reaction TaBr5(g) + 9/2 SiH3N(CH3)2(g) → TaSi2(s) + 9/2 CH3NCH2(g) + 5/2 SiBr2(g) + 9 H2(g) by optB88-vdW//rev-vdW-DF2 (remark: this method missed its lab check, putting depositions too far uphill) → electronic contribution to the reaction energy 8.85 eV, ΔrG at 200 °C, pi = 1 bar for every gas 1.22 eV, ΔrG at 300 °C, pi = 1 bar for every gas -0.12 eV, ΔrG at 400 °C, pi = 1 bar for every gas -1.48 eV
the reaction Nb(CH3)3Cl2(g) + Si3H8(g) → NbSi2(s) + SiCl2(g) + 5/2 H2(g) + 3 CH4(g) by RPBE//rev-vdW-DF2 (remark: this method missed its lab check, putting depositions too far uphill) → electronic contribution to the reaction energy -3.33 eV, ΔrG at 200 °C, pi = 1 bar for every gas -5.42 eV, ΔrG at 300 °C, pi = 1 bar for every gas -5.86 eV, ΔrG at 400 °C, pi = 1 bar for every gas -6.29 eV
the reaction 1/2 [IrCl3]2(g) + 1/2 SiH3N(CH3)2(g) → Ir(s) + 1/2 SiHCl3(g) + 1/2 CH3NCH2(g) + 3/2 HCl(g) by RPBE//rev-vdW-DF2 (remark: this method missed its lab check, putting depositions too far uphill) → electronic contribution to the reaction energy -2.30 eV, ΔrG at 200 °C, pi = 1 bar for every gas -3.34 eV, ΔrG at 300 °C, pi = 1 bar for every gas -3.54 eV, ΔrG at 400 °C, pi = 1 bar for every gas -3.73 eV
the reaction Ni(CH2CHCH2)Cp(g) + SiH3N(CH3)2(g) → NiSi(s) + 8/5 CpH(g) + CH3NCH2(g) + 11/5 H2(g) by rev-vdW-DF2 (remark: this method missed its lab check, putting depositions too far uphill) → electronic contribution to the reaction energy 0.07 eV, ΔrG at 200 °C, pi = 1 bar for every gas -1.88 eV, ΔrG at 300 °C, pi = 1 bar for every gas -2.22 eV, ΔrG at 400 °C, pi = 1 bar for every gas -2.56 eV
the reaction 3 RhCp(CO)2(g) + 4/3 Si3H8(g) → Rh3Si4(s) + 3 CpH(g) + 6 CO(g) + 23/6 H2(g) by rev-vdW-DF2 (remark: this method missed its lab check, putting depositions too far uphill) → electronic contribution to the reaction energy -1.82 eV, ΔrG at 200 °C, pi = 1 bar for every gas -7.01 eV, ΔrG at 300 °C, pi = 1 bar for every gas -8.01 eV, ΔrG at 400 °C, pi = 1 bar for every gas -9.01 eV
reaction Ru(MeCp)2(g) + 5 H2(g) → Ru(s) + 6 C2H4(g) by rev-vdW-DF2 (remark: this method missed its lab check, putting depositions too far uphill) → electronic contribution to the reaction energy 1.25 eV, ΔrG at 200 °C, pi = 1 bar for every gas 0.86 eV, ΔrG at 300 °C, pi = 1 bar for every gas 0.65 eV, ΔrG at 400 °C, pi = 1 bar for every gas 0.47 eV
Ti(CH3)Cl3(g) + 6 SiHCl3(g) → TiSi2(s) + SiCl3CH3(g) + 3 SiCl4(g) + 6 HCl(g) by RPBE//rev-vdW-DF2 (remark: this method missed its lab check, putting depositions too far uphill) → electronic contribution to the reaction energy 3.89 eV, ΔrG at 200 °C, pi = 1 bar for every gas 2.46 eV, ΔrG at 300 °C, pi = 1 bar for every gas 2.18 eV, ΔrG at 400 °C, pi = 1 bar for every gas 1.89 eV
conversion of MoCl5(g) + 5/4 Si2H6(g) into Mo(s) + 5/2 SiCl2(g) + 15/4 H2(g) by RPBE//rev-vdW-DF2 (remark: this method missed its lab check, putting depositions too far uphill) → electronic contribution to the reaction energy 0.13 eV, ΔrG at 200 °C, pi = 1 bar for every gas -2.52 eV, ΔrG at 300 °C, pi = 1 bar for every gas -3.01 eV, ΔrG at 400 °C, pi = 1 bar for every gas -3.51 eV
reaction Co(acac)3(g) + SiH3CH3(g) → CoSi(s) + 13/5 CH2CCHCCH(g) + 3 CO2(g) + 83/10 H2(g), acac: acetylacetonate by rev-vdW-DF2 (remark: this method missed its lab check, putting depositions too far uphill) → electronic contribution to the reaction energy 12.69 eV, ΔrG at 200 °C, pi = 1 bar for every gas 2.69 eV, ΔrG at 300 °C, pi = 1 bar for every gas 0.99 eV, ΔrG at 400 °C, pi = 1 bar for every gas -0.72 eV
reaction 3 RuSi(s) + Ru(acac)3(g) → 3 SiO2(s) + 4 Ru(s) + 39/4 C(s) + 21/4 CH4(g), acac: acetylacetonate by rev-vdW-DF2 (remark: this method missed its lab check, putting depositions too far uphill) → electronic contribution to the reaction energy -15.45 eV, ΔrG at 200 °C, pi = 1 bar for every gas -17.51 eV, ΔrG at 300 °C, pi = 1 bar for every gas -17.87 eV, ΔrG at 400 °C, pi = 1 bar for every gas -18.21 eV
reaction 5 TaF5(g) + 37/4 SiCl4(g) + 37/2 H2(g) → Ta5Si3(s) + 25/4 SiF4(g) + 37 HCl(g) by RPBE//rev-vdW-DF2 (remark: this method missed its lab check, putting depositions too far uphill) → electronic contribution to the reaction energy 17.94 eV, ΔrG at 200 °C, pi = 1 bar for every gas 10.72 eV, ΔrG at 300 °C, pi = 1 bar for every gas 9.18 eV, ΔrG at 400 °C, pi = 1 bar for every gas 7.65 eV
reaction 8/3 IrAl(s) + Ir(acac)(CO)2(g) → 4/3 Al2O3(s) + 11/3 Ir(s) + 21/4 C(s) + 7/4 CH4(g), acac: acetylacetonate by r²SCAN+rVV10//rev-vdW-DF2 (remark: this method missed its lab check, putting depositions too far uphill) → electronic contribution to the reaction energy -12.01 eV, ΔrG at 200 °C, pi = 1 bar for every gas -11.65 eV, ΔrG at 300 °C, pi = 1 bar for every gas -11.56 eV, ΔrG at 400 °C, pi = 1 bar for every gas -11.46 eV
the reaction 14 Al(CH3)2Cl(g) + TiF4(g) → Al3Ti(s) + 7 Al(CH3)Cl2(g) + 4 AlF(g) + 21 CH3(g) by r²SCAN+rVV10//rev-vdW-DF2 (remark: this method missed its lab check, putting depositions too far uphill) → electronic contribution to the reaction energy 41.28 eV, ΔrG at 200 °C, pi = 1 bar for every gas 28.75 eV, ΔrG at 300 °C, pi = 1 bar for every gas 26.55 eV, ΔrG at 400 °C, pi = 1 bar for every gas 24.37 eV
reaction CoCp(CO)2(g) + 2 SiH4(g) → CoSi2(s) + CpH(g) + 2 CO(g) + 7/2 H2(g) by r²SCAN+rVV10//rev-vdW-DF2 (remark: this method missed its lab check, putting depositions too far uphill) → electronic contribution to the reaction energy 0.06 eV, ΔrG at 200 °C, pi = 1 bar for every gas -2.11 eV, ΔrG at 300 °C, pi = 1 bar for every gas -2.53 eV, ΔrG at 400 °C, pi = 1 bar for every gas -2.94 eV
reaction Ti(N(CH3)2)3Cp(g) + Al(CH3)3(g) → TiAl(s) + 15/4 C2H4(g) + 3 HCN(g) + 7/2 CH4(g) by optB88-vdW//rev-vdW-DF2 (remark: this method missed its lab check, putting depositions too far uphill) → electronic contribution to the reaction energy 6.27 eV, ΔrG at 200 °C, pi = 1 bar for every gas 0.01 eV, ΔrG at 300 °C, pi = 1 bar for every gas -1.17 eV, ΔrG at 400 °C, pi = 1 bar for every gas -2.33 eV
reaction TiBr4(g) + 2 SiHCl3(g) + 2 H2(g) → TiSi(s) + SiCl4(g) + 4 HBr(g) + 2 HCl(g) by r²SCAN+rVV10//rev-vdW-DF2 (remark: this method missed its lab check, putting depositions too far uphill) → electronic contribution to the reaction energy 5.09 eV, ΔrG at 200 °C, pi = 1 bar for every gas 3.81 eV, ΔrG at 300 °C, pi = 1 bar for every gas 3.56 eV, ΔrG at 400 °C, pi = 1 bar for every gas 3.32 eV
reaction 39 NiSi(s) + Ni(iPr-amd)2(g) → 20 Ni2Si(s) + Si3N4(s) + 16 SiC(s) + 17 H2(g), iPr-amd: N,N'-diisopropylacetamidinate by r²SCAN+rVV10//rev-vdW-DF2 (remark: this method missed its lab check, putting depositions too far uphill) → electronic contribution to the reaction energy -8.23 eV, ΔrG at 200 °C, pi = 1 bar for every gas -20.15 eV, ΔrG at 300 °C, pi = 1 bar for every gas -21.89 eV, ΔrG at 400 °C, pi = 1 bar for every gas -23.60 eV
reaction 2 Rh(CH2CHCH2)(CO)2(g) + 9 AlH(CH3)2(g) → Rh2Al9(s) + 3 C2H2(g) + 4 CO(g) + 2 H2(g) + 9 CH3(g) + 9 CH4(g) by optB88-vdW//rev-vdW-DF2 (remark: this method missed its lab check, putting depositions too far uphill) → electronic contribution to the reaction energy 10.39 eV, ΔrG at 200 °C, pi = 1 bar for every gas 1.57 eV, ΔrG at 300 °C, pi = 1 bar for every gas -0.15 eV, ΔrG at 400 °C, pi = 1 bar for every gas -1.83 eV
MoO2Br2(g) + 5 SiH4(g) → MoSi2(s) + SiBr2(g) + 2 SiO(g) + 10 H2(g) by optB88-vdW//rev-vdW-DF2 (remark: this method missed its lab check, putting depositions too far uphill) → electronic contribution to the reaction energy 1.78 eV, ΔrG at 200 °C, pi = 1 bar for every gas -2.47 eV, ΔrG at 300 °C, pi = 1 bar for every gas -3.28 eV, ΔrG at 400 °C, pi = 1 bar for every gas -4.10 eV
the reaction TaBr5(g) + 5 Al(CH3)3(g) → Ta(s) + 5 Al(CH3)2Br(g) + 5 CH3(g) by optB88-vdW//rev-vdW-DF2 (remark: this method missed its lab check, putting depositions too far uphill) → electronic contribution to the reaction energy 6.94 eV, ΔrG at 200 °C, pi = 1 bar for every gas 3.69 eV, ΔrG at 300 °C, pi = 1 bar for every gas 3.10 eV, ΔrG at 400 °C, pi = 1 bar for every gas 2.51 eV
reaction [CoCl2]2(g) → 2 CoCl2(s) by optB88-vdW//rev-vdW-DF2 (remark: this method missed its lab check, putting depositions too far uphill) → electronic contribution to the reaction energy -2.57 eV, ΔrG at 200 °C, pi = 1 bar for every gas -1.34 eV, ΔrG at 300 °C, pi = 1 bar for every gas -1.09 eV, ΔrG at 400 °C, pi = 1 bar for every gas -0.85 eV
reaction 31 Ni(Me-amd)2(g) + 12 SiH4(g) → Ni31Si12(s) + 62 CH3NC(CH3)NCH2(g) + 55 H2(g), Me-amd: N,N'-dimethylacetamidinate by r²SCAN+rVV10//rev-vdW-DF2 (remark: this method missed its lab check, putting depositions too far uphill) → electronic contribution to the reaction energy 44.00 eV, ΔrG at 200 °C, pi = 1 bar for every gas -15.79 eV, ΔrG at 300 °C, pi = 1 bar for every gas -26.06 eV, ΔrG at 400 °C, pi = 1 bar for every gas -36.44 eV
reaction 8 AlH3(N(CH3)3)(g) + TaBr5(g) → Al3Ta(s) + 5 AlH2Br(g) + 8 N(CH3)3(g) + 7 H2(g) by rev-vdW-DF2 (remark: this method missed its lab check, putting depositions too far uphill) → electronic contribution to the reaction energy 1.96 eV, ΔrG at 200 °C, pi = 1 bar for every gas -5.75 eV, ΔrG at 300 °C, pi = 1 bar for every gas -7.20 eV, ΔrG at 400 °C, pi = 1 bar for every gas -8.66 eV
the reaction CH3CH(CH3)OH(g) → 1/2 C(s) + 1/2 CO2(g) + 2 CH4(g) by r²SCAN+rVV10//rev-vdW-DF2 (remark: not checked against measurements) → electronic contribution to the reaction energy -0.63 eV, ΔrG at 200 °C, pi = 1 bar for every gas -1.68 eV, ΔrG at 300 °C, pi = 1 bar for every gas -1.87 eV, ΔrG at 400 °C, pi = 1 bar for every gas -2.05 eV
the reaction 3 Mo(CO)6(g) + 1/3 Si3H8(g) → Mo3Si(s) + 18 CO(g) + 4/3 H2(g) by RPBE//rev-vdW-DF2 (remark: this method missed its lab check, putting depositions too far uphill) → electronic contribution to the reaction energy 12.33 eV, ΔrG at 200 °C, pi = 1 bar for every gas 0.59 eV, ΔrG at 300 °C, pi = 1 bar for every gas -1.64 eV, ΔrG at 400 °C, pi = 1 bar for every gas -3.83 eV
the reaction Ni(dmap)2(g) + 2 SiH3N(CH3)2(g) → NiSi2(s) + CH3N(CH3)CH2C(CH3)O(g) + CH3CHCH2(g) + 3 CH3NCH2(g) + 4 H2(g) + H2O(g), dmap: 1-dimethylamino-2-propoxide by optB88-vdW//rev-vdW-DF2 (remark: this method missed its lab check, putting depositions too far uphill) → electronic contribution to the reaction energy 3.46 eV, ΔrG at 200 °C, pi = 1 bar for every gas -2.43 eV, ΔrG at 300 °C, pi = 1 bar for every gas -3.49 eV, ΔrG at 400 °C, pi = 1 bar for every gas -4.57 eV
reaction 3/2 NiAl(s) + Ni(CH2CHCH2)2(g) → 1/2 Ni5Al3(s) + 7/2 C(s) + 5/2 CH4(g) by r²SCAN+rVV10//rev-vdW-DF2 (remark: this method missed its lab check, putting depositions too far uphill) → electronic contribution to the reaction energy -4.21 eV, ΔrG at 200 °C, pi = 1 bar for every gas -4.95 eV, ΔrG at 300 °C, pi = 1 bar for every gas -5.09 eV, ΔrG at 400 °C, pi = 1 bar for every gas -5.23 eV
the reaction 1/2 CoSi(s) + SiH2I2(g) → 1/2 CoSi2(s) + 1/2 SiI4(g) + H2(g) by optB88-vdW//rev-vdW-DF2 (remark: not checked against measurements) → electronic contribution to the reaction energy -0.16 eV, ΔrG at 200 °C, pi = 1 bar for every gas -0.34 eV, ΔrG at 300 °C, pi = 1 bar for every gas -0.37 eV, ΔrG at 400 °C, pi = 1 bar for every gas -0.41 eV
reaction Rh(cod)Cp(g) + 1/9 (CH3)3CNH2(g) → Rh(s) + 5/6 cod(g) + 7/6 CpH(g) + 5/18 CH3CCH(g) + 1/9 HCN(g), cod: 1,5-cyclooctadiene by r²SCAN+rVV10//rev-vdW-DF2 (remark: this method missed its lab check, putting depositions too far uphill) → electronic contribution to the reaction energy 1.50 eV, ΔrG at 200 °C, pi = 1 bar for every gas 0.23 eV, ΔrG at 300 °C, pi = 1 bar for every gas -0.01 eV, ΔrG at 400 °C, pi = 1 bar for every gas -0.25 eV
reaction 1/2 IrAl(s) + Al(CH3CH(CH2)CH3)3(g) → 1/2 IrAl3(s) + 21/4 C(s) + 27/4 CH4(g) by optB88-vdW//rev-vdW-DF2 (remark: this method missed its lab check, putting depositions too far uphill) → electronic contribution to the reaction energy -2.94 eV, ΔrG at 200 °C, pi = 1 bar for every gas -6.82 eV, ΔrG at 300 °C, pi = 1 bar for every gas -7.54 eV, ΔrG at 400 °C, pi = 1 bar for every gas -8.23 eV
reaction Mo(s) + O2(g) → MoO2(s) by optB88-vdW//rev-vdW-DF2 (remark: not checked against measurements) → electronic contribution to the reaction energy -6.56 eV, ΔrG at 200 °C, pi = 1 bar for every gas -5.61 eV, ΔrG at 300 °C, pi = 1 bar for every gas -5.42 eV, ΔrG at 400 °C, pi = 1 bar for every gas -5.23 eV
reaction W((CH3)3CN)2(N(CH3)2)2(g) + 5 SiH2I2(g) → WSi2(s) + 2 CH3C(CH2)CH3(g) + 2 CH3NCH2(g) + 3 SiI2(g) + 2 H2(g) + 2 NH3(g) + 4 HI(g) by r²SCAN+rVV10//rev-vdW-DF2 (remark: this method missed its lab check, putting depositions too far uphill) → electronic contribution to the reaction energy 9.00 eV, ΔrG at 200 °C, pi = 1 bar for every gas 2.32 eV, ΔrG at 300 °C, pi = 1 bar for every gas 1.04 eV, ΔrG at 400 °C, pi = 1 bar for every gas -0.24 eV